DFT results

At the GLLB-SC level, Cd2MgZnTe4 in I-4 (1 + 1 superlattice) shows a hole mass (harmonic mean over directions) of 0.281 m_e.
According to rev-vdW-DF2, monoclinic PdBrCl in P2/c, monoclinic (2 + 2 superlattice) (remark: doubtful) has a hole mass (harmonic mean over directions) of 2.051 m_e.
According to GLLB-SC, AlGaPAs in Pmm2 (3 + 3 superlattice) has a hole mass (harmonic mean over directions) of 0.271 m_e.
According to DFT-PBE, monoclinic SiGeN$_{2}$O in Cm, monoclinic (2 + 2 superlattice) has a hole mass (harmonic mean over directions) of 2.681 m_e.
At the DFT-PBEsol level, tetragonal TaYO$_{4}$ in I-4m2, tetragonal shows a hole mass (harmonic mean over directions) of 2.779 m_e.
At the DFT-PBEsol level, rhombohedral NbTaLi$_{2}$O$_{6}$ in R3, rhombohedral (2 + 2 superlattice) (remark: doubtful) shows a hole mass (harmonic mean over directions) of 2.459 m_e.
At the DFT-PBE level, monoclinic In$_{2}$IBr in C2/m, monoclinic (2 + 2 superlattice) shows a hole mass (harmonic mean over directions) of 0.241 m_e.
According to DFT-PBEsol, trigonal ZnHgS$_{2}$ in P3m1, trigonal has a hole mass (harmonic mean over directions) of 0.186 m_e.
At the DFT-PBE level, GaAlSb2 in Cm shows a hole mass (harmonic mean over directions) of 0.114 m_e.
According to DFT-PBE, tetragonal Al$_{2}$SbAs in P-4m2, tetragonal (4 + 4 superlattice) has a hole mass (harmonic mean over directions) of 0.218 m_e.
At the GLLB-SC level, AlGaIn₂As₂P₂ in Pmm2 (2/2 superlattice) shows a hole mass (harmonic mean over directions) of 0.203 m_e.
According to DFT-PBEsol, hexagonal HCdOCl in P6$_{3}$mc, hexagonal (remark: doubtful) has a hole mass (harmonic mean over directions) of 1.563 m_e.
According to DFT-PBEsol, monoclinic Ga$_{6}$P$_{5}$As in Cm, monoclinic has a hole mass (harmonic mean over directions) of 0.188 m_e.
According to DFT (r2SCAN), monoclinic GaInSeS in Pm, monoclinic (1 + 1 superlattice) has a hole mass (harmonic mean over directions) of 0.452 m_e.
According to DFT-PBE, orthorhombic HgCdS$_{2}$ in Pmn2$_{1}$, orthorhombic has a hole mass (harmonic mean over directions) of 0.151 m_e.
According to PBEsol+D3, tetragonal SiGeC$_{6}$ in P-4m2, tetragonal (1 + 1 superlattice) has a hole mass (harmonic mean over directions) of 0.430 m_e, a shear modulus (Hill average) of 247.8 GPa, a Young's modulus (Hill average) of 575.7 GPa, an elastic constant C11 of 626.6 GPa, an elastic constant C12 of 34.42 GPa and an elastic constant C13 of 145.4 GPa.
According to DFT-PBEsol, orthorhombic Ti$_{2}$PbBaO$_{6}$ in Pmc2$_{1}$, orthorhombic (2 + 2 superlattice) has a hole mass (harmonic mean over directions) of 0.876 m_e.
At the DFT-PBE level, tetragonal AgRbMg$_{2}$F$_{6}$ in P4/mmm, tetragonal (2 + 2 superlattice) (remark: doubtful) shows a hole mass (harmonic mean over directions) of 3.323 m_e.
According to PBE+D3(BJ), AsSI in Pnma has a hole mass (harmonic mean over directions) of 0.508 m_e.
At the DFT-PBEsol level, orthorhombic GaInP$_{2}$ in Pmc2$_{1}$, orthorhombic (1 + 1 superlattice) shows a hole mass (harmonic mean over directions) of 0.151 m_e.
At the RPBE+U level, hexagonal Gd$_{2}$O$_{3}$ shows a hole mass (harmonic mean over directions) of 0.899 m_e and a largest spin moment on one atom of 6.833 μB.
At the revPBE level, hexagonal WSeS in P-6m2, hexagonal (4 + 4 superlattice) shows a hole mass (harmonic mean over directions) of 0.786 m_e.
According to DFT (r2SCAN), trigonal Mn$_{2}$SrBaO$_{6}$ in P-3m1, trigonal (2 + 2 superlattice) (remark: not the ground state; doubtful) has a hole mass (harmonic mean over directions) of 3.122 m_e.
According to DFT-PBE, Zn₂SrBaN₂F₂ in P2₁/m (2/2 superlattice) has a hole mass (harmonic mean over directions) of 0.818 m_e.